rhombohedral YSbBr6 [R-3]; r2SCAN+rVV10; density: 4.50 g/cm³; energy above competing phases: 51 meV/atom; cohesive energy: 3.35 eV/atom
monoclinic RbSb2F7 [P21/m]; r2SCAN (remark: without LO-TO splitting); highest zone-center phonon: 548 cm⁻¹